crystal & space group & theory & remark & max. atomic moment [Bohr magnetons] & magnetization [T] & abs((N_↑ − N_↓)/(N_↑ + N_↓)) at E$_{F}$ [%] & energy of the lowest non-ferromagnetic order relative to the ferromagnetic state [meV per magnetic atom] \\
\hline
spinel LiCo$_{2}$O$_{4}$ & - & DFT (r2SCAN) & - & 0.37 & 0.19 & 100 & 12 \\
MgFe2Cu6Ge4 & P6/mmm & DFT (r2SCAN) & the magnetic order is undecided & 3.12 & 0.40 & 54 & 2.7 \\